First-principles data

| Compound | Space group | System | Theory | Result |
|---|---|---|---|---|
| BiSb5Se3Te6 | - | nanosheet, uniaxial ε = +1.5% along the shortest lattice translation | revPBE+D3(BJ) | electron effective mass 0.10 m_e |
| Al6P5As | #25 | - | GFN1-xTB (tight binding) | bulk modulus 70 GPa |